r2SCAN, against HSE06's band edges gives Be on Al's site in wurtzite AlN (space group P63mc) a defect's deepest level, from the nearer band edge of 1.33 eV, a defect's acceptor level, above the valence-band top of 1.33 eV and a defect's classical barrier to capture of 2.17 eV.